First-principles data

DFT-HSE06 run on C [Fd-3m], vanadium (V, which isn't a vacancy) on C's site, net spin 1 μB at charge 0 and 2 μB at charge -1 finished: generalized coordinate change ΔQ, charge states 0/-1 = 0.24 amu^½ Å, maximum displacement of any atom between the q = 0 and q = -1 geometries = 0.02 Å